DFT results

| Crystal | Symmetry | Functional | Modulus of elasticity in shear [GPa] | Young's modulus (Y) [GPa] |
|---|---|---|---|---|
| PrB6 | Pm-3m | r2SCAN | 126 | 306 |
| TiNb5C4 | C2/m | r2SCAN | 115 | 296 |
| Li2Ba2Mg2Al2GeSiN8 | P1 | r2SCAN | 79 | 192 |
| Zr2SbSe6 | P-31m | r²SCAN+rVV10 | 19 | 47 |
| NaLaO(SO4) | P21/c | r2SCAN | 28 | 74 |
| HfTi2C2 | P-3m1 | r2SCAN | 65 | 171 |
| Ni2PtGa | P4/mmm | r2SCAN | 93 | 243 |
| LiGdH2O | Pnma | r2SCAN | 51 | 128 |
| Ir8Zn4GaSi3 | Pm-3m | r2SCAN | 97 | 260 |
| BiBTeO5 | P-1 | r2SCAN | 23 | 58 |
| RuPtGa3 | I4mm | r2SCAN | 58 | 156 |
| Cd2TeSe | P3m1 | r²SCAN+rVV10 | 13 | 37 |
| RbBiO3 | C2/m | r²SCAN+rVV10 | 16 | 40 |
| Zr7Sn15TaMoO48 | P1 | r2SCAN | 99 | 255 |
| Bi26MnThAsSe18S2 | P1 | r²SCAN+rVV10 | 16 | 42 |
| Mg14Rh6IrCu21 | P-1 | r2SCAN | 48 | 127 |
| Nb4Pt4In3Ga | P-43m | PBEsol | 68 | 179 |
| Y3ThCu8 | Pmm2 | r2SCAN | 21 | 57 |
| NiTa2O6 | Pbcn | r²SCAN+U | 86 | 225 |
| Y4ScN4F2 | P-3m1 | r²SCAN+rVV10 | 89 | 218 |
| Dy2Mo3O12 | P-421m | r2SCAN | 34 | 88 |
| Ga2ZrO5 | Cmcm | r2SCAN | 63 | 167 |
| CsHf4O7N | C2/c | r2SCAN | 26 | 67 |
| MnTa3O6 | P6322 | r2SCAN | 79 | 200 |